Computed values

crystal & space group & system & functional & remark & result \\
\hline
TaSi & Pnma & - & r²SCAN+SOC & - & density of states within about 0.2 eV of the Fermi energy 0.470 states/eV per atom \\
ZrMoZn4 & F-43m & +1% biaxial strain in the (111) plane & LDA & - & density of states within about 0.2 eV of the Fermi energy 0.485 states/eV per atom; strain energy E_s 2.809 meV per atom; half-trace of the in-plane stress tensor (compression negative) 2.956 GPa \\
orthorhombic TaW2Mo & #71 & at 8 GPa & PBEsol & - & density of states within about 0.2 eV of the Fermi energy 0.388 states/eV per atom; avg. Fermi velocity v_F 8.077 10⁵ m/s \\
cubic FeRhCoSi & #216 & +1% uniaxial strain along [001] & r²SCAN+rVV10 & - & density of states within about 0.2 eV of the Fermi energy 0.632 states/eV per atom; avg. Fermi velocity v_F 3.639 10⁵ m/s; spin polarization around the Fermi energy -51.02 %; largest atomic spin magnetic moment 3.255 Bohr magnetons; strain energy E_s 0.390 meV per atom; longitudinal stress in uniaxial tension (+) or compression (−) 1.184 GPa \\
rhombohedral Zr2AlN & #160 & - & r²SCAN & - & density of states within about 0.2 eV of the Fermi energy 0.393 states/eV per atom; avg. Fermi velocity v_F 4.659 10⁵ m/s; isotropically averaged Drude plasma energy 3.926 eV; in-plane Drude plasma frequency 4.304 eV; free-carrier plasma energy in the c direction 3.033 eV; mean ρ_0 × λ over crystal directions 16.71 10⁻¹⁶ Ω m² \\
orthorhombic Cu2GeTe3 & #44 & -2% biaxial strain in the (010) plane & r²SCAN & - & density of states within about 0.2 eV of the Fermi energy 0.134 states/eV per atom; strain energy E_s 7.349 meV per atom; half-trace of the in-plane stress tensor (compression negative) -2.245 GPa \\
tetragonal Mg6SnAl & #123 & on the lattice of Mg6GaAl & r²SCAN+SOC & doubtful: the k-mesh, or the interpolation on it, may be too coarse & density of states within about 0.2 eV of the Fermi energy 0.383 states/eV per atom \\
Hf2TiN2 & R-3m & - & OFR2 & - & density of states within about 0.2 eV of the Fermi energy 0.453 states/eV per atom \\
Nb3W4Mo & P4/mmm & - & PBEsol & - & density of states within about 0.2 eV of the Fermi energy 0.483 states/eV per atom; polycrystalline shear modulus in the Voigt-Reuss-Hill approximation 105.7 GPa; E_VRH 279.7 GPa; elastic stiffness coefficient c11 442.8 GPa; elastic stiffness coefficient c12 179.6 GPa; elastic stiffness coefficient c13 170.9 GPa \\
tetragonal VPdGa2 & #123 & on the lattice of VNiGa2 & PBEsol & - & density of states within about 0.2 eV of the Fermi energy 0.517 states/eV per atom; avg. Fermi velocity v_F 3.843 10⁵ m/s; isotropically averaged Drude plasma energy 4.539 eV; in-plane Drude plasma frequency 4.109 eV; free-carrier plasma energy in the c direction 5.294 eV; mean ρ_0 × λ over crystal directions 11.16 10⁻¹⁶ Ω m² \\
tetragonal CePdGa6 & #123 & - & r²SCAN & doubtful & density of states within about 0.2 eV of the Fermi energy 0.394 states/eV per atom \\
trigonal ScPd2InGa2 & #164 & - & r²SCAN & - & density of states within about 0.2 eV of the Fermi energy 0.468 states/eV per atom \\
rhombohedral Hf2V3Pt & #166 & - & LDA & - & density of states within about 0.2 eV of the Fermi energy 0.845 states/eV per atom \\
hexagonal CuIn & #194 & +3% uniaxial strain along [1-100] & r²SCAN+D3(BJ) & - & density of states within about 0.2 eV of the Fermi energy 0.404 states/eV per atom; avg. Fermi velocity v_F 10.85 10⁵ m/s; strain energy E_s 1.845 meV per atom; longitudinal stress in uniaxial tension (+) or compression (−) 0.883 GPa \\
tetragonal ordered Hf0.5Ti0.5Al3 & #123 & - & SCAN & - & density of states within about 0.2 eV of the Fermi energy 0.521 states/eV per atom \\
hexagonal Ag2Cu & #194 & on the lattice of Pt2Cu & r²SCAN & - & density of states within about 0.2 eV of the Fermi energy 0.249 states/eV per atom; isotropically averaged Drude plasma energy 9.167 eV; in-plane Drude plasma frequency 9.223 eV; free-carrier plasma energy in the c direction 9.054 eV; mean ρ_0 × λ over crystal directions 7.932 10⁻¹⁶ Ω m²; basal-plane resistivity scaling figure of merit (ρ_0λ) 7.730 10⁻¹⁶ Ω m² \\
Hf2GeN & P63/mmc & - & r²SCAN-L & - & density of states within about 0.2 eV of the Fermi energy 0.355 states/eV per atom \\
cubic PdIn & #221 & +2% biaxial strain in the (111) plane, other dimensions held & WC & - & density of states within about 0.2 eV of the Fermi energy 0.382 states/eV per atom; avg. Fermi velocity v_F 9.305 10⁵ m/s; strain energy E_s 11.09 meV per atom; half-trace of the in-plane stress tensor (compression negative) 5.262 GPa \\
rhombohedral Ba2RhPd & #160 & +0.75% uniaxial strain along [1-100] & r²SCAN+rVV10 & - & density of states within about 0.2 eV of the Fermi energy 0.562 states/eV per atom; avg. Fermi velocity v_F 2.990 10⁵ m/s; strain energy E_s 0.317 meV per atom; longitudinal stress in uniaxial tension (+) or compression (−) 0.351 GPa \\
cubic Rb2NaZnF6 & #225 & on the lattice of K2NaZnF6 & r²SCAN & doubtful: the average over energy may be far from the value at the Fermi level itself, and can even change the other way & density of states within about 0.2 eV of the Fermi energy 0.842 states/eV per atom \\
orthorhombic YCoAl2 & #63 & +0.5% uniaxial strain along [100] & r²SCAN+SOC & - & density of states within about 0.2 eV of the Fermi energy 0.722 states/eV per atom; strain energy E_s 0.197 meV per atom; longitudinal stress in uniaxial tension (+) or compression (−) 0.618 GPa \\
NbCuSe2 & P63mc & - & PBEsol & - & density of states within about 0.2 eV of the Fermi energy 0.073 states/eV per atom \\
tetragonal NiSn4 & #139 & - & optB88-vdW & - & density of states within about 0.2 eV of the Fermi energy 0.503 states/eV per atom \\
orthorhombic PtNiGeSi & #25 & at 7.5 GPa & SOGGA & - & density of states within about 0.2 eV of the Fermi energy 0.242 states/eV per atom; avg. Fermi velocity v_F 6.343 10⁵ m/s \\